First-principles data

Crystal	Symmetry	Theory	Largest local magnetic moment (spin contribution) [Bohr magnetons]
Sc2NbVO7	Cm	vdW-DF-cx	1.564
MgCdCu2O4	R3m	LDA+U	0.545